r2SCAN run on InP (indium phosphide) [F-43m], periodically ordered alloy containing 1 Ga_In per 4 In lattice sites, cell formula In3GaP4, SG P-43m, charge 0, tensile axis [111], other σ_ij = 0 finished: distance between the Ga-P neighbours that the load stretches most (at 0% tensile strain) = 2.397 Å, distance between the Ga-P neighbours that the load stretches most (at 1% tensile strain) = 2.412 Å, distance between the Ga-P neighbours that the load stretches most (at 2.5% tensile strain) = 2.436 Å, distance between the Ga-P neighbours that the load stretches most (at 5% tensile strain) = 2.483 Å, distance between the Ga-P neighbours that the load stretches most (at 7.5% tensile strain) = 2.539 Å, distance between the Ga-P neighbours that the load stretches most (at 10% tensile strain) = 2.606 Å